Calculated properties

Task: estimate the CCSD(T)//ωB97X-D3(BJ) result for the gas-phase reaction e + GeH2Cl2 → GeH2Cl + Cl⁺ + 2e (remark: not checked against measurements).
Answer: thermodynamic threshold energy at 0 K 16.99 eV

Q: What does r2SCAN-D4//ωB97X-D3(BJ) give for the gas-phase dissociative electron attachment e⁻ + SiCl(OSiH3) → SiCl + SiH3O⁻ (remark: not checked against measurements)?
A: The thermodynamic threshold energy at 0 K is 2.15 eV.

Task: estimate the PBE0-D3(BJ)//ωB97X-D3(BJ) result for the gas-phase ion-pair formation e⁻ + Si(CH2Ph)Cl3 → Si(CH2Ph)Cl2⁺ (rearranged) + Cl⁻ + e⁻ (remark: not checked against measurements).
Answer: thermodynamic threshold energy at 0 K 7.89 eV

Task: estimate the r2SCAN-D4//ωB97X-D3(BJ) result for the SH⁺ + YCl2 + 2e⁻ fragmentation channel of gas-phase YCl2(SH) under electron impact (remark: not checked against measurements).
Answer: thermodynamic threshold energy at 0 K 14.37 eV

Task: estimate the r2SCAN-D4//ωB97X-D3(BJ) result for the gas-phase dissociative ionization e⁻ + CH2Br → CHBr⁺ + H + 2 e⁻ (remark: not checked against measurements).
Answer: thermodynamic threshold energy at 0 K 13.35 eV

Task: estimate the PBE0-D3(BJ)//ωB97X-D3(BJ) result for the gas-phase reaction e + MoO(OH) → Mo(OH) + O⁺ + 2e (remark: not checked against measurements).
Answer: thermodynamic threshold energy at 0 K 20.22 eV

Task: estimate the CCSD(T)//ωB97X-D3(BJ) result for the gas-phase dissociative electron attachment e⁻ + SiF(NMe2) → SiF + NMe2⁻ (remark: not checked against measurements).
Answer: thermodynamic threshold energy at 0 K 3.71 eV

Task: estimate the B2GP-PLYP-D3(BJ)//ωB97X-D3(BJ) result for the gas-phase dissociative ionization e⁻ + ZnEt(NEtMe) → ZnEt + NEtMe⁺ (rearranged) + 2 e⁻ (remark: not checked against measurements).
Answer: thermodynamic threshold energy at 0 K 8.14 eV

Task: estimate the B2GP-PLYP-D3(BJ)//ωB97X-D3(BJ) result for the gas-phase dissociative electron attachment e⁻ + BMeBr2 → BMeBr + Br⁻ (remark: not checked against measurements).
Answer: thermodynamic threshold energy at 0 K 1.10 eV

Q: What does PBE0-D3(BJ)//ωB97X-D3(BJ) give for the gas-phase ion-pair formation e⁻ + C6H6 → Ph⁺ + H⁻ + e⁻ (parent molecule: benzene) (remark: not checked against measurements)?
A: The thermodynamic threshold energy at 0 K is 12.32 eV.

Q: What does B2GP-PLYP-D3(BJ)//ωB97X-D3(BJ) give for the dissociation of an isolated SnFI molecule into SnI and F⁻ upon capture of a free electron (remark: not checked against measurements)?
A: The thermodynamic threshold energy at 0 K is 1.57 eV.

Task: estimate the PBE0-D3(BJ)//ωB97X-D3(BJ) result for the gas-phase dissociative electron attachment e⁻ + TeS2 → TeS⁻ + S (remark: not checked against measurements).
Answer: thermodynamic threshold energy at 0 K 0.60 eV

Q: What does B2GP-PLYP-D3(BJ)//ωB97X-D3(BJ) give for the gas-phase dissociative electron attachment e⁻ + HtBu-amd → (CH3)3CNHC(CH2)NC(CH3)3 + H⁻ (parent molecule: N,N'-di-tert-butylacetamidine) (remark: not checked against measurements)?
A: The thermodynamic threshold energy at 0 K is 3.54 eV.

Task: estimate the PBE0-D3(BJ)//ωB97X-D3(BJ) result for the gas-phase dissociative electron attachment e⁻ + Mg(CF3)Cl → MgCl + CF3⁻ (remark: not checked against measurements).
Answer: thermodynamic threshold energy at 0 K 1.05 eV

Q: What does CCSD(T)//ωB97X-D3(BJ) give for the gas-phase dissociative ionization e⁻ + MoOF2 → MoF2⁺ + O + 2 e⁻ (remark: not checked against measurements; some of this molecule's thresholds have a large triples correction)?
A: The thermodynamic threshold energy at 0 K is 15.71 eV.

Q: What does ωB97M-V//ωB97X-D3(BJ) give for e + WSF4 → S + WF4+ + 2e (dissociative ionization, gas phase) (remark: not checked against measurements)?
A: The thermodynamic threshold energy at 0 K is 13.69 eV.

Task: estimate the PBE0-D3(BJ)//ωB97X-D3(BJ) result for the gas-phase dissociative ionization e⁻ + EtCHO → CH3CH2CO⁺ + H + 2 e⁻ (parent molecule: propanal).
Answer: thermodynamic threshold energy at 0 K 10.50 eV

Q: What does r2SCAN-D4//ωB97X-D3(BJ) give for the dissociative (e,2e) reaction of gas-phase HfF leading to F⁺ and atomic Hf (remark: not checked against measurements; an atom's spin-orbit lowering may be too small)?
A: The thermodynamic threshold energy at 0 K is 24.42 eV.

Task: estimate the PBE0-D3(BJ)//ωB97X-D3(BJ) result for e + NiOCl → Cl + NiO+ + 2e (dissociative ionization, gas phase) (remark: not checked against measurements).
Answer: thermodynamic threshold energy at 0 K 12.76 eV

Q: What does PBE0-D3(BJ)//ωB97X-D3(BJ) give for the gas-phase dissociative ionization e⁻ + Ru(C6H6)(cod) → Ru(cod)⁺ + C6H6 + 2 e⁻ (cod: 1,5-cyclooctadiene) (remark: not checked against measurements)?
A: The thermodynamic threshold energy at 0 K is 8.44 eV.

Q: What does CCSD(T)//ωB97X-D3(BJ) give for the gas-phase ion-pair formation e⁻ + SiH3(dmp) → SiH2(dmp)⁺ + H⁻ + e⁻ (dmp: 3-dimethylaminopropyl) (remark: not checked against measurements)?
A: The thermodynamic threshold energy at 0 K is 7.25 eV.

Q: What does CCSD(T)//ωB97X-D3(BJ) give for the gas-phase ion-pair formation e⁻ + Os(OH) → Os⁺ + OH⁻ + e⁻ (remark: not checked against measurements; includes a large, rough spin-orbit shift)?
A: The thermodynamic threshold energy at 0 K is 10.07 eV.

Task: estimate the PBE0-D3(BJ)//ωB97X-D3(BJ) result for H atom elimination from gaseous CH2=NH upon electron capture to leave the H2CN⁻ anion (parent molecule: methanimine) (remark: not checked against measurements).
Answer: thermodynamic threshold energy at 0 K 3.17 eV

Task: estimate the r2SCAN-D4//ωB97X-D3(BJ) result for the reaction Ga(SiCl3)Cl2(g) + e⁻ → GaCl2⁺(g) + SiCl3(g) + 2e⁻ (remark: not checked against measurements).
Answer: thermodynamic threshold energy at 0 K 10.92 eV

Task: estimate the ωB97M-V//ωB97X-D3(BJ) result for the dissociation of an isolated GeFBr2 molecule into GeBr2 and F⁻ upon capture of a free electron (remark: not checked against measurements).
Answer: thermodynamic threshold energy at 0 K -0.10 eV

Q: What does CCSD(T)//ωB97X-D3(BJ) give for the gas-phase ion-pair formation e⁻ + GeH2Ph → GeHPh⁺ + H⁻ + e⁻ (remark: not checked against measurements)?
A: The thermodynamic threshold energy at 0 K is 9.67 eV.

Task: estimate the ωB97M-V//ωB97X-D3(BJ) result for the S⁻ + ReS2⁺ ion-pair channel of gas-phase ReS3 under electron impact (remark: not checked against measurements; a ground state's spin is unsure).
Answer: thermodynamic threshold energy at 0 K 11.12 eV

Q: What does ωB97M-V//ωB97X-D3(BJ) give for the gas-phase dissociative electron attachment e⁻ + ZrHF3 → ZrHF2 + F⁻ (remark: not checked against measurements)?
A: The thermodynamic threshold energy at 0 K is 3.49 eV.

Q: What does ωB97M-V//ωB97X-D3(BJ) give for the gas-phase dissociative ionization e⁻ + MoCp(allyl)(CO) → Mo(allyl)(CO) + Cp⁺ + 2 e⁻ (remark: not checked against measurements; a ground state's spin is unsure)?
A: The thermodynamic threshold energy at 0 K is 12.94 eV.

Task: estimate the r2SCAN-D4//ωB97X-D3(BJ) result for the dissociation of an isolated SnH(SiH3) molecule into Sn(SiH3) and H⁻ upon capture of a free electron (remark: not checked against measurements).
Answer: thermodynamic threshold energy at 0 K 1.81 eV

Q: What does CCSD(T)//ωB97X-D3(BJ) give for the gas-phase ion-pair formation e⁻ + LaH(NHMe)2 → La(NHMe)2⁺ (rearranged) + H⁻ + e⁻ (remark: not checked against measurements)?
A: The thermodynamic threshold energy at 0 K is 6.81 eV.

Task: estimate the r2SCAN-D4//ωB97X-D3(BJ) result for the gas-phase ion-pair formation e⁻ + AlCl(NEt2) → Al(NEt2)⁺ + Cl⁻ + e⁻ (remark: not checked against measurements).
Answer: thermodynamic threshold energy at 0 K 7.42 eV